Simulation summary

VW4Si3(101) (space group I4/mcm, no. 140), 4.3 Å film by DFT-HSE06 (remark: doubtful: it includes the strain energy of another functional's geometry) → surface formation energy 2.36 J/m2
NbWSi2C4(11-20) (space group P3m1, no. 156), 6.3 Å film by HISS (remark: doubtful: it includes the strain energy of another functional's geometry) → surface formation energy 1.99 J/m2